First-principles data

[DFT-PBEsol] In grain-boundary diffusion in the Σ = 11 (113)[1-10] symmetric tilt GB of FCC Rh (remark: the same calculation in r2SCAN missed its lab check): In_Rh–V_Rh pair migration barrier along [1-10] = 1.55 eV, In_Rh–V_Rh pair migration barrier along [33-2] = 2.35 eV